{"formula": "Ca2HfPt7P3", "sg": "F222", "case": "Co substituting for Pt (site 2 of 4), 1 in 14", "xc": "HSE06", "substitution energy [eV]": 1.82}
{"formula": "Ga2Al3N4P", "sg": "#160", "case": "substitutional arsenic impurity at the nitrogen site (As_N) (site 3 of 4), site fraction 1/12", "xc": "HSE06", "remark": "doubtful: it includes the strain energy of another functional's geometry", "substitution energy [eV]": 2.16}
{"formula": "GeSe2", "sg": "#122", "case": "substitutional carbon impurity at the germanium site (C_Ge), site fraction 1/10", "xc": "optB88-vdW", "remark": "doubtful: it includes the strain energy of another functional's geometry", "substitution energy [eV]": 3.22}
{"formula": "Nb2MoSi2", "sg": "#127", "case": "substitutional tantalum impurity at the molybdenum site (Ta_Mo), site fraction 1/6", "xc": "HSE06", "substitution energy [eV]": -0.55}
{"formula": "SrMg2H6", "sg": "#123", "case": "substitutional antimony impurity at the magnesium site (Sb_Mg), site fraction 1/8", "xc": "HSE06", "remark": "doubtful: it includes the strain energy of another functional's geometry", "substitution energy [eV]": 3.73}
{"formula": "HfCoSi", "sg": "#62", "case": "substitutional cadmium impurity at the hafnium site (Cd_Hf), site fraction 1/8", "xc": "HSE06", "substitution energy [eV]": 2.86}
{"formula": "YAgZrS4", "sg": "#74", "case": "substitutional bismuth impurity at the sulfur site (Bi_S) (next to 1 Ag, 2 Y and 1 Zr), site fraction 1/16", "xc": "r2SCAN+D3(BJ)-ATM", "substitution energy [eV]": 4.18}
{"formula": "LiTaO3", "sg": "#63", "case": "substitutional tin impurity at the tantalum site (Sn_Ta), site fraction 1/6", "xc": "r2SCAN+rVV10", "remark": "doubtful: it includes the strain energy of another functional's geometry", "substitution energy [eV]": 7.02}
{"formula": "In3Se4", "sg": "#166", "case": "substitutional sodium impurity at the indium site (Na_In) (6-fold site), site fraction 1/12", "xc": "SevenNet-0 (machine-learned potential)", "remark": "doubtful: it includes the strain energy of another functional's geometry", "substitution energy [eV]": -1.13}
{"formula": "ε-Co3N", "case": "substitutional aluminum impurity at the cobalt site (Al_Co), site fraction 1/18", "xc": "PBEsol", "substitution energy [eV]": -0.92}
{"formula": "Nb14VSn", "sg": "P4/mmm", "case": "Zr substituting for Nb (site 3 of 5), 1 in 28", "xc": "optB88-vdW", "remark": "doubtful: it includes the strain energy of another functional's geometry", "substitution energy [eV]": 0.09}
{"formula": "Ga2NP", "sg": "#1", "case": "substitutional selenium impurity at the phosphorus site (Se_P) (site 2 of 2), site fraction 1/8", "xc": "LDA", "remark": "doubtful: it includes the strain energy of another functional's geometry", "substitution energy [eV]": 0.41}
{"formula": "Hf2Ti3CN4", "sg": "#107", "case": "substitutional phosphorus impurity at the nitrogen site (P_N) (site 2 of 4), site fraction 1/20", "xc": "SevenNet-0 (machine-learned potential)", "substitution energy [eV]": 3.92}
{"formula": "Ba5Nb4O15", "sg": "P-3m1", "case": "Pd substituting for Nb (3-fold site), 1 in 4", "xc": "HSE06", "remark": "doubtful: it includes the strain energy of another functional's geometry", "substitution energy [eV]": 11.32}
{"formula": "Ge3S2Se", "sg": "#11", "case": "substitutional tellurium impurity at the sulfur site (Te_S) (site 2 of 2), site fraction 1/8", "xc": "MS0", "remark": "doubtful: it includes the strain energy of another functional's geometry", "substitution energy [eV]": 0.58}
{"formula": "La2Rh4AgSn3", "sg": "#21", "case": "substitutional antimony impurity at the tin site (Sb_Sn) (8-fold site), site fraction 1/9", "xc": "r2SCAN+SOC", "remark": "doubtful: it includes the strain energy of another functional's geometry", "substitution energy [eV]": -0.30}